Within hybrid DFT (HSE06), the Si⁰–Si³⁺–O diffusion step of silicon at the interface between (110)-oriented silicon and SiO₂ (structural model G, entry 7, 2.42 Å Si–Si separation, 128° Si–O–Si angle) under a strain of -3.0% is found to have a formation energy relative to the atom in crystalline Si of 3.13 eV, an energy change in the hop of 0.02 eV and a migration barrier of 1.68 eV.

the O jump along Si⁰→Si²⁺→O at the SiO₂/Si(001) interface (structure A, entry no. 12, r(Si–Si) = 2.33 Å, θ(Si–O–Si) = 138°) was studied in r²SCAN (VASP, relaxed, cutoff ev: 600, force limit: 0.03, mesh: 4), where its formation energy relative to the atom in crystalline Si equals -0.48 eV.

Within r²SCAN (CP2K, relaxed, arrangements: 3), Ge migration along the O-Si⁴⁺-O path at the Si(110)/SiO₂ interface (model D, around site 8, Si-O-Si angles 127° and 136°) is found to have a formation energy relative to the atom in crystalline Si of 4.16 eV.

Within HSE06 (CP2K, on relaxed structures, arrangements: 5, cutoff ry: 1200, force limit: 0.02), the Si(001)/SiO₂ interface (model B) with P jumping along Si³⁺-O-Si³⁺ bridge no. 6 (Si-O-Si = 137°) is found to have a formation energy relative to the atom in crystalline Si of 3.82 eV.

Within HSE06 (CP2K, on relaxed structures, cutoff ry: 1200, force limit: 0.015), Bi hopping along Si⁰-Si¹⁺-O at a Si(001)/SiO2 interface, model B (entry 66: Si-Si 2.44 Å, Si-O-Si 167°) is found to have a formation energy relative to the atom in crystalline Si of 1.96 eV.

Within HSE06 (CP2K, on relaxed structures, auxiliary basis: admm-tz2p), Sb hopping along Si⁰-Si²⁺-O at a thick Si(001)/SiO2 interface, model C (entry 30: Si-Si 2.33 Å, Si-O-Si 141°) is found to have a formation energy relative to the atom in crystalline Si of 3.34 eV.

Within hybrid DFT (HSE06), the Si⁴⁺–O–Si⁴⁺ diffusion path of sulfur across site 28 (Si–O–Si = 140°) in a-SiO₂ structure A is found to have a formation energy relative to the atom in crystalline Si of 1.65 eV, an energy change in the hop of 0.270 eV and a migration barrier of 0.8 eV.

Within HSE06 (CP2K, on relaxed structures), the Mg hop along O–Sn_Si–O at Si(110)/SiO₂ (model B, site 23, Sn at the Si⁴⁺ position, θ(Si–O–Si) = 139°, 128°) is found to have a formation energy relative to the atom in crystalline Si of -5.92 eV.